First-principles data

amorphous InGaZnO4 with 6.9 OH per nm², reaction O-H* + Si2Cl6 → O-Si(SiCl3)Cl2* + HCl (first ligand exchange; SiCl3 = trichlorosilyl), 1.16 nm² cell | transition-state theory on HSE06-D3(BJ)//r2SCAN+rVV10 (remark: r2SCAN+rVV10 missed its lab check on barriers; a barrierless path may exist; a higher saddle may lie on the way; a lower path may exist; one patch of a glass that a learned potential made) | log10 of the rate of crossing the barrier in s⁻¹ (from the gas at 1 Torr, per free site, 400 °C) 4.0
α-cristobalite SiO2(101) with 4.9 single silanols per nm², W atom (bonded to 2 O and 2 Cl, and to O of the surface) of intact adsorbed WO2Cl2, coverage 0.61 per nm² | HSE06 ΔSCF on r2SCAN+rVV10 geometries (remark: its lab check passed, but had no case like this; its calibration, in a metal, may not carry over; less sure for a transition metal in a compound) | core-level W 4f7/2 binding energy (from the vacuum level of the adsorbate-free surface, calibrated to one measured line) 41.91 eV